First-principles data

ScInN2 (space group P3m1, trigonal), (11-20) surface, 8.9 Å film
functional: MACE-MPA-0 (machine-learned potential)
surface energy γ: 1.34 J/m2

Pb2Sn2S3Se (space group R-3m, rhombohedral), (10-10) surface, 4.8 Å film
functional: GGA-PBEsol
surface energy γ: 0.30 J/m2

Sc2CoIn (space group P4/mmm, tetragonal), (110) surface, 8.9 Å film
functional: r²SCAN
surface energy γ: 1.40 J/m2

MgZrPdCu (space group F-43m, cubic), (110) surface, 13.6 Å film
functional: r2SCAN+SOC
remark: doubtful: it includes the strain energy of another functional's geometry
surface energy γ: 1.47 J/m2